Calculated properties

O on N's site in a stack of monoclinic HfO2(010) between TiN(001) electrodes with 3.7 more O per nm² (interface 1, electrode-side interfacial plane, coordination 5 Ti, 9.4×10^13 cm^-2) was studied in HSE06 hybrid DFT (remark: one site in one model; not checked against measurements), where its formation energy with E_F at the electrode Fermi level, relative to O2 and N2 molecules equals -2.23 eV.